Computed values

Crystal & System & Method & Remark & Defect level (0/-1) above EV of a-Si3N4 [eV] \\
\hline
N dangling bond (backed by two Si) near the interface of SiO2 on Si3N4 (model 2) & 0.9 Å from interface 2 on the amorphous Si3N4 side & HSE & one site in one model; the glass itself may hold the carrier; this method missed its lab check & 0.99 \\